Calculated properties

We ran HSE on interstitial O near the interface of amorphous Al2O3 on amorphous InGa3Zn2O8 (5.8 Å into the amorphous InGa3Zn2O8 from interface 1, bonded to 1 O at charge +2, bonded to 1 Ga + 2 In + 1 Zn at charge -2) (remark: one site in one model; the defect moves or rebonds away from this site; its depth differs with its charge) and found that its net spin moment (charge state -2) is 0.00 μB, its length of the O atom's shortest bond, to Ga (charge state -2) is 1.899 Å and its intrinsic atomic orbital (IAO) charge of the O atom (charge state -2) is -0.91 e.
When an O vacancy with added NH near the interface of amorphous La2O3 on amorphous SiO2 (0.5 Å into the amorphous La2O3 from interface 1) is calculated with HSE (remark: one site in one model), the net spin moment (charge state -1) is 1 μB and the largest Hirshfeld spin of one atom, on La (charge state -1) is 0.16 μB.
We ran HSE on an N vacancy near the interface of SiO2 on Si3N4 (model 2) (6.3 Å into the amorphous Si3N4 from interface 2, at a site bonded to 3 Si) (remark: one site in one model) and found that its net spin moment (charge state -1) is 0.00 μB and its shortest distance across the vacancy, Si-Si (charge state -1) is 2.61 Å.
We ran HSE on a Si vacancy near the SiO2/4H-SiC(1-100) interface (1.0 Å into the 4H-SiC from interface 1, at a site bonded to 3 C + 1 O) (remark: one site in one model; the defect moves or rebonds away from this site) and found that its net spin moment (charge state 0) is 0.00 μB and its shortest distance across the vacancy, C-C (charge state 0) is 1.48 Å.
When an N DB (two Si backbonds) + H near the Si3N4/Si(001) interface (3.3 Å into the amorphous Si3N4 from interface 2) is calculated with HSE (remark: one site in one model), the net spin moment (charge state 0) is 0.00 μB.
We ran HSE on near-interface H interstitial in SiO2/Ge(001) (2.4 Å into the amorphous SiO2 from interface 2, bonded to 1 O at charge +1, bonded to 1 H at charge -1) (remark: one site in one model; the defect moves or rebonds away from this site) and found that its net spin moment (charge state 0) is 1 μB, its length of the H atom's shortest bond, to H (charge state 0) is 0.746 Å, its intrinsic atomic orbital (IAO) charge of the H atom (charge state 0) is 0.00 e and its largest Hirshfeld spin of one atom, on Ge (charge state 0) is 0.50 μB.
When V_P near the interface of Al2O3 with the In-terminated (001) face of InP (4.9 Å into the InP from interface 2, the lower cation-terminated (001) face of InP against Al2O3, at a site bonded to 4 In) is calculated with HSE (remark: one site in one model), the net spin moment (charge state +2) is 1 μB, the shortest distance across the vacancy, In-In (charge state +2) is 4.41 Å and the largest Hirshfeld spin of one atom, on In (charge state +2) is 0.33 μB.
We ran HSE on an Cl-containing As vacancy near the interface of Al2O3 on an As-terminated In0.5Ga0.5As(001) surface (1.1 Å into the In0.5Ga0.5As from interface 1, the upper As-terminated (001) face of In0.5Ga0.5As against Al2O3) (remark: one site in one model) and found that its net spin moment (charge state +2) is 0.00 μB, its length of the Cl atom's shortest bond, to Al (charge state +2) is 2.176 Å and its intrinsic atomic orbital (IAO) charge of the Cl atom (charge state +2) is -0.28 e.
When V_O + S near the interface of a-SiO2 on a-InGaZnO4 (3.3 Å into the amorphous InGaZnO4 from interface 1) is calculated with HSE (remark: one site in one model; the passivant doesn't stay bonded at the defect), the net spin moment (charge state +6) is 0.00 μB, the length of the S atom's shortest bond, to O (charge state +6) is 1.507 Å and the intrinsic atomic orbital (IAO) charge of the S atom (charge state +6) is 1.71 e.
When V_O near the HfSiO4/Si(001) interface (4.0 Å into the amorphous HfSiO4 from interface 1, the upper (001) face of Si against HfSiO4, at a site bonded to 2 Hf + 1 Si) is calculated with HSE (remark: one site in one model; the defect moves or rebonds away from this site), the net spin moment (charge state +2) is 0.00 μB and the shortest distance across the vacancy, Hf-Hf (charge state +2) is 3.30 Å.
We ran HSE on interstitial O near the interfaces of the Si(001)/SiO2/Hf0.5Zr0.5O2 stack (1.5 Å into the amorphous SiO2 from interface 2, the first interface of SiO2 with Hf0.5Zr0.5O2, bonded to 1 O + 1 Si at charge 0, bonded to 2 Si at charge -2) (remark: one site in one model) and found that its net spin moment (charge state 0) is 0.00 μB, its length of the O atom's shortest bond, to O (charge state 0) is 1.455 Å and its intrinsic atomic orbital (IAO) charge of the O atom (charge state 0) is -0.51 e.
We ran HSE on a near-interface H interstitial at coherently strained Al0.5Ga0.5N on GaN(0001) (6.3 Å into the Al0.5Ga0.5N from interface 1, the Ga face, (0001), of GaN against Al0.5Ga0.5N, bonded to 1 Ga + 1 N at charge +1, bonded to 2 Al + 1 Ga at charge -1) (remark: one site in one model; the H stays a proton, with its electrons on the stack's own atoms) and found that its net spin moment (charge state 0) is 1 μB, its length of the H atom's shortest bond, to N (charge state 0) is 1.063 Å, its intrinsic atomic orbital (IAO) charge of the H atom (charge state 0) is 0.19 e and its largest Hirshfeld spin of one atom, on Ga (charge state 0) is 0.32 μB.